Within HSE06, CaTiF6 (C2/m) is found to have a calculated E<sub>g</sub> of 7.08 eV. PdBe5 (F-43m) was studied in r2SCAN, where its E<sub>f</sub> equals -0.32 eV atom⁻¹. Hg5Re2O10 (P21/c) was studied in r2SCAN + SOC, where its spin splitting of the valence band equals 0.00 meV, its VB spin-splitting coefficient α equals 0.00 eV Å, its conduction-electron spin splitting equals 0.00 meV and its SOC-induced spin-splitting parameter α (conduction band) equals 0.00 eV Å. Within r2SCAN, Y<sub>3</sub>Sc<sub>4</sub>Rh<sub>4</sub> (Immm) is found to have an interband contribution to ε<sub>2</sub> at 0.5 eV of 59, an interband contribution to ε<sub>2</sub> at 0.75 eV of 40, an interband contribution to ε<sub>2</sub> at 1 eV of 34, an interband contribution to ε<sub>2</sub> at 1.25 eV of 30, an interband contribution to ε<sub>2</sub> at 1.5 eV of 23 and an interband contribution to ε<sub>2</sub> at 2 eV of 15. C<sub>5</sub>H<sub>5</sub>CdIN<sub>6</sub>O (P2<sub>1</sub>/c) was studied in r2SCAN + SOC, where its spin splitting of the valence band equals 0.00 meV, its VB spin-splitting coefficient α equals 0.00 eV Å, its conduction-electron spin splitting equals 0.00 meV and its SOC-induced spin-splitting parameter α (conduction band) equals 0.00 eV Å. Ba<sub>8</sub>RhP<sub>3</sub>Cl<sub>4</sub> (R-3m) was studied in HSE06, where its calculated band gap including spin-orbit coupling equals 1.84 eV. Within r2SCAN, Sc5Cu4In (P4/mmm) is found to have a minimum scandium–copper bond distance d<sub>min</sub> of 2.80 Å and a minimum scandium–indium bond distance d<sub>min</sub> of 3.12 Å. Within r2SCAN, Ti<sub>2</sub>Ni<sub>2</sub>Cu<sub>2</sub>InGa (P-4m2) is found to have a number of electrons in occupied 4p states per Ga atom of 2.9 and a gallium 4p band centre (filled states only, Fermi level at zero) of -3.50 eV. AuOsBr<sub>6</sub> (C2/m) was studied in r2SCAN+rVV10, where its number of electrons in occupied 5d states per Au atom equals 9.4, its Au 5d-band center vs. VBM (occupied states) equals -3.60 eV, its number of electrons in occupied 5d states per Os atom equals 6.3, its Os 5d-band center vs. VBM (occupied states) equals -3.01 eV, its number of electrons in occupied 4p states per Br atom equals 5.2 and its Br 4p-band center vs. VBM (occupied states) equals -2.92 eV. Within r2SCAN+rVV10, CoTa<sub>2</sub>S<sub>6</sub> (C2/m) is found to have a net magnetization of 0.00 μB per atom. Within r2SCAN, Sr2Sb2O7 (Imma) is found to have an electron effective mass along the b axis of 0.32 m_0, a m<sub>e</sub>*[100] of 0.35 m_0 and a m<sub>e</sub>* along c of 0.36 m_0. Within r2SCAN, La<sub>5</sub>PtGe<sub>2</sub> (Pbam) is found to have an E<sub>f</sub> of -0.91 eV atom⁻¹.